a mean-field microkinetic model on rev-vdW-DF2 (worse than guessing on published processes) gives thermal ALD of CoSi on Co/Si-terminated CoSi(100) from CoCp2, then SiH3CH3 (doses: 10 Pa for 2 s then 100 Pa for 10 s, with 5 s purges) (remark: this model missed its lab check; growth from the precursor alone may be false; the model has no sink for the precursor's carbon, so any that stays limits growth; no growth of CoSi, with solid C favoured; that may be false, as this functional puts deposition too far uphill) a net Co growth per cycle (100 °C) of 0.00 atoms/nm², a net Si growth per cycle (100 °C) of 0.00 atoms/nm², a net Co growth per cycle (200 °C) of 0.00 atoms/nm², a net Si growth per cycle (200 °C) of 0.00 atoms/nm², a net Co growth per cycle (400 °C) of 0.048 atoms/nm² and a net Si growth per cycle (400 °C) of 0.096 atoms/nm².